rhombohedral CdAl2O4 (R3m) / r2SCAN / D_calc 5.05 g/cm3 / crystal binding energy relative to isolated atoms 5.44 eV atom⁻¹
Ag2HgSnTe4 (I-42m), (102) surface, slab: large / the study of adsorption in HSE06 (starting from r²SCAN+rVV10's structures) / HSE06 adsorption energy of CO -0.10 eV
(001) tetragonal ScGeSe surface (P4/nmm) / r2SCAN / WF 5.68 eV
tetragonal TaFePd6 (P4/mmm) / r2SCAN / largest site-resolved magnetic moment 3.56 Bohr magnetons / saturation magnetization 0.39 T / absolute DOS spin polarization at EF 40 % / energy gain of the FM state over the most stable alternative spin configuration 11 meV per magnetic atom
(001) tetragonal Ta3In surface (P4/mmm) / RPBE / DFT-RPBE OH adsorption energy -1.28 eV / DFT-RPBE OOH adsorption energy 3.38 eV / difference in adsorption energies ΔΔE_ads(OH − OOH) at the RPBE level -4.652 eV
La3B2N4 (Immm) / r2SCAN / V/N 14.2 A^3/atom
tetragonal Tb2CuAl (P4/mmm) / r2SCAN (remark: 4f levels left out) / calculated energy band gap 0.00 eV
Ag6ZnGa (P4/mmm), (111) surface / r2SCAN / WF 4.33 eV
trigonal Ga3SiCN3 (P3m1), neutral missing nitrogen atom (VN) / r2SCAN / change in total supercell magnetisation on introducing a vacancy 1 Bohr magnetons
monoclinic MoO(PO4) (Cc), (111)-oriented surface / r²SCAN+U / surface energy per unit area 0.88 J/m2
orthorhombic Ca23ZnSn4O32 (Cmmm) / PBEsol / V/N 14.0 A^3/atom
Sr4FeO6 (C2/c), (010) surface / r2SCAN / surface energy per unit area 0.74 J/m2